DFT results

According to optB88-vdW//rev-vdW-DF2, Ru(acac)2(CO)2 adsorbed on Ru(10-15) precovered with 5.9 Si per nm² (1.69 nm² cell, acac: acetylacetonate) (remark: the same calculation in rev-vdW-DF2 missed its lab check on clean surfaces) has an adsorption energy E_ads (negative = bound) of -1.96 eV.